Within RPBE ΔSCF on r²SCAN+rVV10 geometries, a surface Ni atom (bonded to 6 Si, and to Ru of the adsorbate; 1.5 Å below the adsorbate-free surface's top heavy atom) beside reacted RuO4 (split into O3Ru (on Ni and Si) and O (on Si)) on NiSi(010) (clean surface, Pnma indexing, b = shortest axis) (adsorption density 0.89 nm⁻²) (remark: its lab check passed, but had no case like this; the thin slab distorts; the surface is metastable, as it has a lower form; its calibration, in a metal, may not carry over; other products may be lower) is found to have a core-level Ni 2p3/2 binding energy (from the Fermi level, calibrated to one measured line) of 853.43 eV.